HSE12s gives Ti₃WAl₂ [P4/mmm, #123] a calculated Eg of 0.00 eV.
HSE06 predicts that CsY₂TlSe₄ [P-6m2, #187] (+0.5% uniaxial strain along [0001]) has a calculated Eg of 2.36 eV.
HSE06 gives ZnAl₂HfO₆ [R3, #146] a calculated Eg of 6.09 eV.
HSE06 gives CsSrH2F [P4/mmm] (+2% biaxial strain in the (001) plane) a calculated Eg of 3.82 eV.